Calculated properties

- triclinic CdSe3I2 in P-1: HSE06 calculated direct band gap 2.23 eV
- KTlBaPt2Ir4B7N7Te12 in P3: r2SCAN+rVV10 calculated direct band gap 0.23 eV
- trigonal Ni6Co2O9 in P-31m: HSE06 calculated direct band gap 3.95 eV, theoretical density 6.55 g/cm³, decomposition energy (negative if stable) 92 meV per atom
- MgAs2O6 in P-31m: HSE06 calculated direct band gap 5.45 eV, calculated band gap including spin-orbit coupling 5.34 eV